[r2SCAN+U] CaFeSbO5 in C2/c (remark: has imaginary modes): minimum phonon frequency (negative if imaginary) = -38 cm⁻¹, highest phonon frequency ω_max = 820 cm⁻¹